According to DFT-LDA, GaAl4P5 (gallium aluminum phosphide) (R3m) has an atomic volume of 19.9 A^3/atom.

At the LAK level, Ag3AuCu2Sn2 (Amm2) (at 5 GPa) shows an atomic volume of 17.9 A^3/atom.